Simulation summary

Crystal & Space group & System & Theory & Remark & ΔH$_{f}$ [eV atom⁻¹] \\
\hline
Ru2SiGe & P-3m1 & 3 + 3 superlattice & rSCAN & doubtful: it includes the strain energy of another functional's geometry & -0.41 \\
Cr2Co2AlGa & Amm2 & 1 + 1 superlattice & DFT-PBEsol & - & -0.16 \\
GaBiSe & C2/m & - & MS0 & doubtful: it includes the strain energy of another functional's geometry & -0.28 \\
MnTaO$_{2}$F$_{4}$ & No. 123 & 1 + 1 superlattice & SCAN+rVV10 & doubtful: it includes the strain energy of another functional's geometry & -2.83 \\
Au$_{2}$Ti$_{3}$Hf$_{3}$ & No. 51 & 2 + 2 superlattice & DFT-PBEsol & - & -0.27 \\
RuFeV$_{2}$Ta$_{4}$ & No. 123 & 1 + 1 superlattice & DFT-r2SCAN & - & -0.20 \\
CsLuTe2 & R-3m & - & DFT-PBEsol & - & -1.32 \\
Sn$_{2}$Mg$_{2}$Sr & No. 139 & - & DFT-r2SCAN & - & -0.51 \\